r2SCAN+rVV10 run on (100) ScF3 at the fivefold site, ligand transfer F* + TiCl4 → Cl* + TiFCl3, which hands Cl to a top Sc atom (originally bonded to 5 F), 1.62 nm² surface cell finished: new chlorine–scandium bond length in the product = 2.66 Å